Simulation summary

* Zr6Ti12O (R-3m, rhombohedral), neutral vacancy on the Zr sublattice, 38-atom cell, from the pure elements: PET-OMAD-S (machine-learned potential) formation enthalpy 2.1 eV
* BaSr7Pb2Te10 (Amm2, orthorhombic): PBEsol average electron effective mass 0.18 mₑ